First-principles data

r²SCAN gives Cd replacing Mg in As3MgRh6Si (space group No. 187) (25% Cd) a lattice constant a of 7.231 Å, a lattice constant c of 3.610 Å, a mean distance from the doped site to its 12 nearest neighbours of 3.022 Å and a change in volume per atom of 0.230 %.

GGA-PBEsol gives Ni replacing Ru in Pd2RuTa (space group No. 123) (1 in 8) a lattice constant a of 3.809 Å, a lattice constant c of 4.021 Å, a mean distance from the doped site to its 12 nearest neighbours of 2.727 Å and a change in volume per atom of -0.506 %.

r²SCAN gives As substituting for Ge (next to 1 Si and 3 Sn) in SnGe4Si (space group P3m1) (1 in 16) a lattice constant a of 4.112 Å, a lattice constant c of 10.02 Å, a mean distance from the doped site to its 4 nearest neighbours of 2.586 Å and a change in volume per atom of 0.911 %.

r²SCAN gives S replacing P in FPRhSr (space group No. 129) (1 in 8) a lattice constant a of 3.997 Å, a lattice constant c of 8.767 Å, a mean distance from the doped site to its 4 nearest neighbours of 2.807 Å and a change in volume per atom of -0.170 %.